DFT results

Compound & Symmetry & Case & Theory & Spread of the absorption onset energy E$_{onset}$ between polarisations [eV] & Absorption coefficient at 157 nm [per μm] & Theoretical maximum solar cell efficiency for a film 500 nm thick [%] & IPA optical dielectric constant & V$_{d}$ \\
\hline
magnesium hexafluorosilicate & R$\bar{3}$ & gap: HSE06, wavelength: 157, thickness: 500 & r2SCAN with independent particles and HSE06's gap & 0.01 & 0.00 & 0.0 & 1.85 & 156.2 \\